Computed values

Formula, Case, Functional, "Shortest interfacial Cl-Cu bond, adsorbate Cl to substrate Cu [angstrom]"
dimethylaluminum chloride on clean Cu(100), "undissociated, 0.99 molecules/nm²", rev-vdW-DF2, 2.37